GGA-PBE predicts that monoclinic CoNiGeSi [P21, #4] (+1.2% uniaxial deformation along [100]) has a maximum first-shell bond length around cobalt of 2.877 Å and an average lateral strain of -0.404 %. GGA-PBEsol predicts that monoclinic CoNiCu [C2, #5] (-4.5% biaxial strain parallel to (010)) has a maximum first-shell bond length around cobalt of 2.638 Å and a strain perpendicular to the (010) plane of 4.853 %. GGA-PBEsol predicts that Fe5Co3Ni2 [Cmmm] (+1% biaxial strain in the (001) plane) has a maximum first-shell bond length around cobalt of 2.586 Å and a strain perpendicular to the (001) plane of -1.731 %. GGA-PBE gives IrCo4Al7 [Pmmm] a maximum first-shell bond length around cobalt of 2.741 Å. GGA-PBE predicts that monoclinic RuCo [C2/m, #12] (+0.75% uniaxial deformation along [010]) has a maximum first-shell bond length around cobalt of 2.667 Å and an average lateral strain of -0.212 %. GGA-PBEsol predicts that CoNiAl2 [Pm] (+1.6% biaxial strain in the (001) plane) has a maximum first-shell bond length around cobalt of 3.036 Å and a strain perpendicular to the (001) plane of -0.873 %. GGA-PBE predicts that orthorhombic Co2Ge [Pnma, #62] (-1.5% uniaxial deformation along [100]) has a maximum first-shell bond length around cobalt of 2.757 Å and an average lateral strain of 0.379 %. GGA-PBEsol gives CoPd [Cmmm] (-1% uniaxial strain along [001]) a maximum first-shell bond length around cobalt of 2.698 Å and an average lateral strain of 0.401 %. GGA-PBE gives orthorhombic NbMoRuCo [Pmmm, #47] a maximum first-shell bond length around cobalt of 2.786 Å. GGA-PBE gives Co2RuO4 [Imma] (-2% uniaxial strain along [010]) a maximum first-shell bond length around cobalt of 1.951 Å and an average lateral strain of 0.637 %. GGA-PBEsol gives CoB [Pnma] (+2% uniaxial strain along [100]) a maximum first-shell bond length around cobalt of 2.133 Å and an average lateral strain of -0.628 %. GGA-PBEsol predicts that orthorhombic FeCoNi [Imm2, #44] (+1% uniaxial deformation along [100]) has a maximum first-shell bond length around cobalt of 2.496 Å and an average lateral strain of -0.316 %. GGA-PBEsol predicts that RhCo7 [C2/m] (-2% uniaxial strain along [001]) has a maximum first-shell bond length around cobalt of 2.616 Å and an average lateral strain of 0.616 %. GGA-PBE gives arsenopyrite-type CoSb2 (+0.5% uniaxial deformation along [100]) a maximum first-shell bond length around cobalt of 2.606 Å and an average lateral strain of -0.130 %. GGA-PBE predicts that orthorhombic Sc3CoC4 [Immm, #71] (+1% biaxial strain parallel to (001)) has a maximum first-shell bond length around cobalt of 2.073 Å and a strain perpendicular to the (001) plane of -0.532 %. GGA-PBE predicts that orthorhombic Ti2CoNiGe2 [Pmn21, #31] (+2.4% biaxial strain parallel to (001)) has a maximum first-shell bond length around cobalt of 2.429 Å and a strain perpendicular to the (001) plane of -2.001 %. GGA-PBEsol gives orthorhombic CoFe [Pmm2, #25] (-3% biaxial strain parallel to (001)) a maximum first-shell bond length around cobalt of 2.451 Å and a strain perpendicular to the (001) plane of 2.165 %. GGA-PBEsol predicts that Fe5Co2Pd2Ni [Amm2] (-2% uniaxial strain along [100]) has a maximum first-shell bond length around cobalt of 2.874 Å and an average lateral strain of 0.706 %. GGA-PBE predicts that monoclinic Co6HfZr2Si6 [C2/m, #12] (+2% biaxial strain parallel to (100)) has a maximum first-shell bond length around cobalt of 2.260 Å and a strain perpendicular to the (100) plane of -1.573 %. GGA-PBEsol gives CoNi2Si6 [Immm] (+3% uniaxial strain along [100]) a maximum first-shell bond length around cobalt of 2.332 Å and an average lateral strain of -0.757 %. DFT-LDA predicts that monoclinic Co2Al5 [C2/m, #12] (+0.8% biaxial strain parallel to (100)) has a maximum first-shell bond length around cobalt of 2.691 Å and a strain perpendicular to the (100) plane of -0.682 %. GGA-PBE gives MnFe5Co [Cm] (+0.5% biaxial strain in the (100) plane) a maximum first-shell bond length around cobalt of 2.469 Å and a strain perpendicular to the (100) plane of -0.314 %. GGA-PBEsol gives V2Co3Cu3 [C2/m] (-1.5% uniaxial strain along [001]) a maximum first-shell bond length around cobalt of 2.655 Å. GGA-PBE gives monoclinic Li4CuCoO4 [P2/m, #10] (+0.5% biaxial strain parallel to (001)) a maximum first-shell bond length around cobalt of 1.901 Å and a strain perpendicular to the (001) plane of -0.347 %.